* InGaBi2 (space group P-4m2), (001) surface, 14.4 Å film: WC (remark: doubtful) density of states within about 0.2 eV of the Fermi level 0.284 states/eV per atom
* MnKP (space group P4/nmm, #129), (100) facet, t_film = 3.8 Å: PBE (remark: not the ground state) density of states within about 0.2 eV of the Fermi level 0.561 states/eV per atom, spin polarisation near the Fermi level -25.08 %, largest spin moment on one atom 2.924 μB
* SnCuNi2 (space group Ama2, #40), (100) facet, t_film = 4.2 Å: PBE (remark: doubtful) density of states within about 0.2 eV of the Fermi level 0.635 states/eV per atom
* FeCo2Ni2 (space group C2/m), (100) surface, 14.2 Å film: RPBE density of states within about 0.2 eV of the Fermi level 1.125 states/eV per atom, spin polarisation near the Fermi level -72.26 %, largest spin moment on one atom 2.682 μB
* WMo5 (space group P2/m): PBE density of states within about 0.2 eV of the Fermi level 0.581 states/eV per atom
* WSi2, slab model of the (001) surface, approximately 12 Å thick: PBE+SOC density of states within about 0.2 eV of the Fermi level 0.550 states/eV per atom
* AlGaNP (space group R3m, #160), (11-20) facet, t_film = 5.1 Å: PBEsol density of states within about 0.2 eV of the Fermi level 0.340 states/eV per atom
* NiCoHfSi2 (space group I-4m2, #119): PBE density of states within about 0.2 eV of the Fermi level 0.540 states/eV per atom, spin polarisation near the Fermi level 9.26 %, largest spin moment on one atom 0.527 μB